Calculations on LaThIr6B4 (P6/mmm) with rSCAN (remark: doubtful: it includes the strain energy of another functional's geometry) yield a ΔE_mix vs. P6/mmm ThIr3B2 and P6/mmm LaIr3B2 of -3.907 meV per atom.